crystal & space group & system & method & remark & highest optical phonon frequency at Γ [cm-1] & expt. \\
\hline
tetragonal TiS₂ & P4₂/nmc & at 8 GPa & DFT (LDA) & without LO-TO splitting & 433 & - \\
Ta4Ge3C & P-43m & - & PET-OMAD-S (machine-learned potential) & without LO-TO splitting & 648 & - \\
GaAlAsSb & Pmm2 & - & DFT-PBE & without LO-TO splitting & 334 & - \\
diamond-cubic Ge & - & - & DFT-PBEsol & without LO-TO splitting & 289 & highest zone-centre phonon 301 cm⁻¹ (diamond type, Raman scattering) \\